Calculated properties

With r²SCAN+D4, we obtain for a neutral vacancy on the B sublattice in Al<sub>3</sub>BP<sub>2</sub>As<sub>2</sub> (Pmm2) (72 atoms/cell) (remark: doubtful) a total spin moment m<sub>s</sub> of the cell of 0.000 μ_B and a maximum spin magnetic moment on a single atom of 0.000 μ_B.